| compound | space group | system | theory | remark | cleavage energy [J/m2] |
|---|---|---|---|---|---|
| ZrSeS2 | No. 6 | two-dimensional (2D) nanosheet, N = 2 layers | PET-OMAD-S+D3(BJ) (machine-learned potential) | - | 0.59 |
| NbSe2 | P63/mmc | sheet, 2 layers | PBE+D3(BJ) | - | 0.59 |
| FeSe | No. 129 | two-dimensional (2D) nanosheet, 1-layer slab | DFT (LDA) | doubtful | 0.40 |
| C | No. 166 | two-dimensional (2D) nanosheet, N = 3 layers | rev-vdW-DF2 | - | 0.38 |
| InTe | P63/mmc | sheet, 2 layers | PET-OMat-S+D3(BJ) (machine-learned potential) | - | 0.31 |
| WMoS2Se2 | No. 8 | two-dimensional (2D) nanosheet, 1-layer slab | PBE+D3(BJ) | - | 0.54 |
| BiSbTe3 | No. 12 | two-dimensional (2D) nanosheet, N = 2 layers | PET-MAD-S 1.6+D3(BJ) (machine-learned potential) | - | 0.34 |
| α-SnO | P4/nmm | sheet, 4 layers | PBE+D3(BJ) | - | 0.58 |
| γ-InSe | - | two-dimensional (2D) nanosheet, 1-layer slab | PBE+D3(BJ) | - | 0.30 |
| 2H-WTe2 | No. 194 | two-dimensional (2D) nanosheet, 1-layer slab | optB86b-vdW | - | 0.41 |
| MoWSe4 | No. 12 | two-dimensional (2D) nanosheet, N = 2 layers | MACE-MPA-0+D3(BJ) (machine-learned potential) | - | 0.51 |
| TaAsCl | R3m | sheet, 3 layers | PBE+D3(BJ) | - | 0.55 |
| V2PAsS6 | No. 8 | two-dimensional (2D) nanosheet, N = 2 layers | PBE+D3(BJ) | - | 0.41 |
| Sb4Se3Te3 | No. 2 | two-dimensional (2D) nanosheet, 1-layer slab | PBE+D3(BJ) | - | 0.41 |
| orthorhombic GeS | - | two-dimensional (2D) nanosheet, N = 3 layers | DFT (LDA) | - | 0.47 |
| Ga2TeSe | No. 160 | two-dimensional (2D) nanosheet, N = 3 layers | revPBE+D3(BJ) | - | 0.52 |